First-principles data

Crystal  Case  Theory  Remark  Result
β-Si3N4(0001) with 6.0 NH2 and 6.0 NH per nm²  N atom (in a molecule with no bond to the surface; bonded to C and Mo; one of 2 alike) of intact adsorbed Mo(NtBu)2(NMe2)2, coverage 0.67 per nm²  r²SCAN ΔSCF on r²SCAN+rVV10 geometries  its lab check passed, but had no case like this  N 1s BE (vs. E_vac of the adsorbate-free surface, one-point calibration to experiment) 401.51 eV; N 1s binding energy shift relative to the substrate peak 1.09 eV; ΔBE_initial(N 1s) vs. substrate peak 1.62 eV; N 1s XPS shift due to final-state effects, measured from the substrate's own peak -0.53 eV
clean (-111)-oriented monoclinic ZrO2 surface  N atom (bonded to N and O) of intact adsorbed N2O, adsorbed at a surface density of 0.75 × 10¹⁴ per cm²  r²SCAN ΔSCF on r²SCAN+rVV10 geometries  its lab check passed, but had no case like this; less sure, as electrons probably drifted into a level that the hole pulls down  N 1s BE (vs. E_vac of the adsorbate-free surface, one-point calibration to experiment) 411.25 eV
bare Cu(111) slab  N atom (bonded to H, C and Si) of intact adsorbed SiH2(NHtBu)2, adsorbed at a surface density of 0.67 × 10¹⁴ per cm²  RPBE ΔSCF on r²SCAN+rVV10 geometries  its lab check passed, but had no case like this  BE(N 1s) relative to the Fermi edge with single-line experimental calibration 398.30 eV
bare Ge(100), with buckled dimers (p(2×2))  N atom (bonded to 3 Si, and to Ge of the surface) of intact adsorbed trisilylamine, coverage 0.78 per nm²  HSE06 ΔSCF on r²SCAN+rVV10 geometries  its lab check passed, but had no case like this; at best metastable, as a reacted form is lower  N 1s BE (vs. E_vac of the adsorbate-free surface, one-point calibration to experiment) 403.57 eV
(111) face of TiN with NH filling all positions of the missing next nitrogen layer  surface N atom (bonded to 2 H and 3 Ti; donating 2 H bonds to O; 0.1 Å above the adsorbate-free surface's top heavy atom) beside reacted MeSO3H (split into CH3O3S (with no bond to the surface) and H (on N)), adsorbed at a surface density of 1.08 × 10¹⁴ per cm²  PBEsol ΔSCF on r²SCAN+rVV10 geometries  its lab check passed, but had no case like this; an idealized termination; other products may be lower  BE(N 1s) relative to the Fermi edge with single-line experimental calibration 397.69 eV; N 1s binding energy shift relative to the substrate peak 0.26 eV
bare AlN(10-10)  N atom (in C10H24N3W; bonded to 2 C and W, and to Al of the surface) of reacted W(NtBu)2(NMe2)2 (split into C10H24N3W (on Al and N) and C2H6N (on Al)), coverage 0.59 per nm²  HSE06 ΔSCF on r²SCAN+rVV10 geometries  its lab check passed, but had no case like this; other products may be lower  N 1s BE (vs. E_vac of the adsorbate-free surface, one-point calibration to experiment) 404.01 eV; N 1s binding energy shift relative to the substrate peak 2.88 eV
clean (100)-oriented MgO surface  N atom (bonded to 2 C and Si, and to Mg of the surface) of intact adsorbed SiH3(NMe2), adsorbed at a surface density of 0.71 × 10¹⁴ per cm²  r²SCAN ΔSCF on r²SCAN+rVV10 geometries  its lab check passed, but had no case like this  N 1s BE (vs. E_vac of the adsorbate-free surface, one-point calibration to experiment) 403.04 eV
0.25 ML O(hcp)/Ru(0001)-(2×2)  N atom (bonded to C and Mo) of intact adsorbed Mo(NtBu)2(NMe2)2, adsorbed at a surface density of 0.57 × 10¹⁴ per cm²  r²SCAN ΔSCF on r²SCAN+rVV10 geometries  its lab check passed, but had no case like this  BE(N 1s) relative to the Fermi edge with single-line experimental calibration 397.13 eV
rutile SnO2(110) bearing terminal and bridging OH at 4.7 and 4.7 nm⁻² respectively  N atom (in C4H12N2Sn; bonded to 2 C and Sn; accepting an H bond from O) of the adsorbed product of the step O-H* + O-Sn(NMe2)3* → (O)2Sn(NMe2)2* + HNMe2 (earlier: Sn(NMe2)4 binds at O-H and loses NMe2 as HNMe2), adsorbed at a surface density of 0.78 × 10¹⁴ per cm²  r²SCAN ΔSCF on r²SCAN+rVV10 geometries  its lab check passed, but had no case like this; the product may have lower forms  N 1s BE (vs. E_vac of the adsorbate-free surface, one-point calibration to experiment) 404.17 eV
bare zinc-blende ZnS(110)  N atom (bonded to 2 C, and to Zn of the surface) of intact adsorbed pyridine, adsorbed at a surface density of 0.82 × 10¹⁴ per cm²  r²SCAN ΔSCF on r²SCAN+rVV10 geometries  its lab check passed, but had no case like this; less sure, as electrons probably drifted into a level that the hole pulls down  N 1s BE (vs. E_vac of the adsorbate-free surface, one-point calibration to experiment) 405.22 eV
α-cristobalite SiO2(101) slab with single (Q3) silanols at a coverage of 4.9 nm⁻²  N atom (in C4H13N2O3Si; bonded to 2 C and Si; accepting an H bond from O) of the adsorbed product of the step O-SiH(NMe2)2* + O3 → O-Si(NMe2)2(OOOH)* (earlier: SiH(NMe2)3 binds at O-H and loses NMe2 as HNMe2), adsorbed at a surface density of 0.61 × 10¹⁴ per cm²  HSE06 ΔSCF on r²SCAN+rVV10 geometries  its lab check passed, but had no case like this; the product may have lower forms  N 1s BE (vs. E_vac of the adsorbate-free surface, one-point calibration to experiment) 404.67 eV
aminated monoclinic HfO2(001), with 3.8 bridging NH2 and 3.8 bridging OH per nm²  surface N atom (bonded to 2 H and Hf, and to F of the adsorbate; 1.1 Å above the adsorbate-free surface's top heavy atom) beside reacted F2 (split into F (on N) and F (on Hf)), coverage 0.95 per nm²  PBEsol ΔSCF on r²SCAN+rVV10 geometries  its lab check passed, but had no case like this; the surface is metastable, as it has a lower form; other products may be lower; less sure, as electrons probably drifted into a level that the hole pulls down  N 1s BE (vs. E_vac of the adsorbate-free surface, one-point calibration to experiment) 406.77 eV